DFT results

With r2SCAN+rVV10+SOC, we obtain for molybdenum at the vanadium position (Mo_V) in NbVCu2Ge4 [#99] (1-in-4 replacement) an average DOS within approximately ±0.4 eV of the Fermi level of 0.263 states/eV per atom. Calculations on a neutral nitrogen vacancy defect (Va_N) (site 1 of 4) in V3W3N4 [#99] (40-atom supercell) with r2SCAN+SOC yield an average DOS within approximately ±0.4 eV of the Fermi level of 0.495 states/eV per atom. With optB88-vdW, we obtain for PdAu2In [I-4m2] an average DOS within approximately ±0.4 eV of the Fermi level of 0.363 states/eV per atom. With BEEF-vdW, we obtain for indium at the magnesium position (In_Mg) (next to 8 Mg) in Mg14YSc [#123] (7.14% In substitution) an average DOS within approximately ±0.4 eV of the Fermi level of 0.521 states/eV per atom. With r²SCAN, we obtain for lead at the germanium position (Pb_Ge) in orthorhombic Cu2GeSe3 (1-in-5 replacement) an average DOS within approximately ±0.4 eV of the Fermi level of 0.255 states/eV per atom. With MS2, we obtain for RuPtAl4 [#166] an average DOS within approximately ±0.4 eV of the Fermi level of 0.451 states/eV per atom. With r2SCAN+rVV10, we obtain for a neutral nitrogen vacancy defect (Vac_N) in Ti2N [#164] (27-atom supercell) an average DOS within approximately ±0.4 eV of the Fermi level of 0.754 states/eV per atom. Calculations on a neutral indium antisite on the vanadium site (In_V) (3-fold site) in V3InC2 [#194] (48-atom supercell) with r²SCAN yield an average DOS within approximately ±0.4 eV of the Fermi level of 0.577 states/eV per atom. With r²SCAN, we obtain for Ag substituting for Rh (site 4 of 5) in Rh5Co7 [P3m1] (20% Ag) an average DOS within approximately ±0.4 eV of the Fermi level of 0.858 states/eV per atom, a near-EF spin polarization of -38.90 %, a total magnetic moment per cell of 15.92 Bohr magnetons and a largest single-site spin moment (m_max) of 2.105 Bohr magnetons. Calculations on Sc9Ga3O2 [#164] with LDA yield an average DOS within approximately ±0.4 eV of the Fermi level of 0.846 states/eV per atom. With HSE06, we obtain for palladium at the nickel position (Pd_Ni) in Ni6CuIn5 [#187] (1-in-18 replacement) an average DOS within approximately ±0.4 eV of the Fermi level of 0.313 states/eV per atom. With N12, we obtain for Zr2PdCu3In2 [#115] an average DOS within approximately ±0.4 eV of the Fermi level of 0.296 states/eV per atom. With WC, we obtain for CrMn2Al [#123] (remark: doubtful) an average DOS within approximately ±0.4 eV of the Fermi level of 1.223 states/eV per atom, a near-EF spin polarization of -29.36 % and a largest single-site spin moment (m_max) of 2.749 Bohr magnetons. With r2SCAN+D3(BJ)+SOC, we obtain for a neutral gold antisite on the iridium site (Au_Ir) in Sr2IrAuIn4 [#38] (32-atom supercell) an average DOS within approximately ±0.4 eV of the Fermi level of 0.431 states/eV per atom. Calculations on a neutral hydrogen interstitial defect (H_i) in ZrTa2AlC2 [#194] (48-atom supercell) with LDA (remark: doubtful: the average over energy may be far from the value at the Fermi level itself, and can even change the other way) yield an average DOS within approximately ±0.4 eV of the Fermi level of 0.285 states/eV per atom. Calculations on arsenic at the oxygen position (As_O) in YCu2O4 [#15] (1-in-16 replacement) with HSE12 yield an average DOS within approximately ±0.4 eV of the Fermi level of 0.000 states/eV per atom, a total magnetic moment per cell of 5 Bohr magnetons and a largest single-site spin moment (m_max) of 0.751 Bohr magnetons. With HSEsol+SOC, we obtain for Y8C2Bi3Sb [#38] an average DOS within approximately ±0.4 eV of the Fermi level of 0.622 states/eV per atom. Calculations on Cr4AlB6 [#65] with r2SCAN+rVV10 yield an average DOS within approximately ±0.4 eV of the Fermi level of 0.435 states/eV per atom. With GGA-PBEsol, we obtain for a neutral zinc antisite on the copper site (Zn_Cu) in CuZn2GaSe4 [#160] (32-atom supercell) an average DOS within approximately ±0.4 eV of the Fermi level of 0.206 states/eV per atom. With rVV10, we obtain for chlorine at the sulfur position (Cl_S) (site 2 of 4) in VSn2NbS8 [#10] (1-in-16 replacement) an average DOS within approximately ±0.4 eV of the Fermi level of 0.268 states/eV per atom, a near-EF spin polarization of 41.85 %, a total magnetic moment per cell of 4.703 Bohr magnetons and a largest single-site spin moment (m_max) of 1.649 Bohr magnetons. Calculations on Ta6RhSb [P-4m2] with LAK yield an average DOS within approximately ±0.4 eV of the Fermi level of 0.650 states/eV per atom. With LDA, we obtain for silver at the ruthenium position (Ag_Ru) (site 2 of 3) in Ru5Rh2Al7 [#10] (1-in-10 replacement) an average DOS within approximately ±0.4 eV of the Fermi level of 0.521 states/eV per atom. Calculations on Ca2SnBi4 [#139] with GGA-PBEsol yield an average DOS within approximately ±0.4 eV of the Fermi level of 0.468 states/eV per atom. Calculations on P2Te3 [#12] with PBEsol+D3(BJ) yield an average DOS within approximately ±0.4 eV of the Fermi level of 0.211 states/eV per atom.